a-In–Ga–Zn–O with cation ratio In:Ga:Zn = 1:1:2, O atom (neighbours Zn at 1.89 Å (which has 4 O), Zn at 1.91 Å (4 O), In at 2.03 Å (6 O)), defect-free quenched configuration #5, spectral broadening 1 eV, measured ZnO peak used as the energy calibration standard
functional: LAK with a full core hole on r2SCAN geometries
remark: such values missed their lab check; a learned potential made the glass
X-ray absorption onset E_onset at the O K edge (0.25 Mb criterion): 531.60 eV
O K-edge XAS centroid (528–548 eV): 538.57 eV
position of the 1st of 4 absorption peaks at the O K edge: 533.6 eV
O K-edge XAS peak position (peak 2 of 4): 538.3 eV
energy of the 3rd of 4 absorption maxima at the oxygen K edge: 540.5 eV
photon energy of the 4th of 4 absorption maxima at the oxygen K edge: 543.3 eV

a-In–Ga–Zn–O with cation ratio In:Ga:Zn = 1:3:2, O atom (neighbours Ga at 1.87 Å (which has 4 O), Zn at 2.02 Å (5 O), Zn at 2.04 Å (4 O)), defect-free quenched configuration #7, spectral broadening 1 eV, measured ZnO peak used as the energy calibration standard
functional: LAK with a full core hole on r2SCAN geometries
remark: such values missed their lab check; a learned potential made the glass
X-ray absorption onset E_onset at the O K edge (0.25 Mb criterion): 531.88 eV
O K-edge XAS centroid (528–548 eV): 538.67 eV
position of the 1st of 6 absorption peaks at the O K edge: 533.8 eV
O K-edge XAS peak position (peak 2 of 6): 537.0 eV
energy of the 3rd of 6 absorption maxima at the oxygen K edge: 539.2 eV
photon energy of the 4th of 6 absorption maxima at the oxygen K edge: 541.5 eV